DFT results

optB88-vdW gives a two-dimensional structure of InGaSTe [R3m, no. 160] (1 layer) (remark: doubtful: it includes the strain energy of another functional's geometry) an E_form of -0.4 eV atom⁻¹.

r²SCAN+SOC gives CaCo4P2 [P4_2/mnm, no. 136] a N(E) within ~0.4 eV of E_F of 0.840 states/eV per atom.

DFT-LDA predicts that Cd3Zn3S4Se2 [C2, no. 5] has an electron effective mass of 0.09 m_e.

DFT (PBEsol) gives Ti_Hf (next to 6 N) in Hf2VCN2 [P3m1, no. 156] (1 in 8) (remark: doubtful: the cells may differ in a second way, such as a distortion that only some of them made, so their differences needn't come from the stated change) a N(E) within ~0.4 eV of E_F of 0.360 states/eV per atom.